DFT results

We ran r²SCAN+rVV10 on one Sr atom on a free-standing 1H-MoS2 sheet with an O impurity on one S site of the upper surface (where it lands from below) (remark: the spin state depends on the k-mesh) and found that its Hirshfeld magnetic moment of Sr is 0.02 μ_B and its total magnetization is 2 μ_B.